DFT results

| compound | space group | system | method | volume [Å³ per atom] |
|---|---|---|---|---|
| TiVN | P4/nmm | - | r2SCAN | 11.0 |
| InAuNiSn | P3m1 | ε_biax = +1.5% in the (112̄0) plane | PET-OMat-S (machine-learned potential) | 20.4 |